DFT results

InGe₆Se₈ [R3̄] was studied in r2SCAN+rVV10, where its density equals 5.19 g/cm³, its energy above competing phases equals 117 meV/atom, its cohesive energy equals 3.46 eV/atom and its states at Fermi level equals 0.38 per eV per atom.
HgIn₂Se₃ (mercury indium selenide) [R3m] was studied in r2SCAN+rVV10, where its density equals 6.25 g/cm³, its energy above competing phases equals 127 meV/atom and its cohesive energy equals 2.79 eV/atom.
Pb₂₃TiSn₈Te₃₂ (lead titanium tin telluride) [Cm] was studied in r2SCAN+rVV10, where its density equals 7.63 g/cm³, its energy above competing phases equals 21 meV/atom and its cohesive energy equals 3.31 eV/atom.
Within r²SCAN, ZnPt₃O₆ (zinc platinum oxide) [Cmmm] is found to have a density of 11.04 g/cm³, an energy above competing phases of -34 meV/atom and a cohesive energy of 4.38 eV/atom.
Within r²SCAN, ZrCo₄Al intermetallic [F4̄3m] is found to have a density of 7.52 g/cm³, an energy above competing phases of 79 meV/atom, a cohesive energy of 4.96 eV/atom and a states at Fermi level of 1.18 per eV per atom.
Within r2SCAN+rVV10, AgCu₂PSe₄ [I4̄2m] is found to have a density of 5.64 g/cm³, an energy above competing phases of 5 meV/atom and a cohesive energy of 3.40 eV/atom.
Nd₄AsTe₃ [Cmmm] was studied in r2SCAN+rVV10, where its density equals 7.01 g/cm³, its energy above competing phases equals 5 meV/atom and its states at Fermi level equals 0.43 per eV per atom.
Within GGA-PBEsol, ordered Zr₀.₁₂₅Ti₀.₈₇₅N [Fm3̄m] is found to have a density of 5.80 g/cm³, an energy above competing phases of 31 meV/atom and a states at Fermi level of 0.42 per eV per atom.